Formula; Space group; Case; Method; Remark; Substitutional energy [eV]
MgPd3Au3; P63/m; Cd substituting for Pd, 1 in 12; DFT-HSE06; doubtful: it includes the strain energy of another functional's geometry; -0.09
IrNiCu2Al4; Cmm2, No. 35; Ag at the Ir position, 1 of 4 replaced; DFT-HSE06; -; 3.17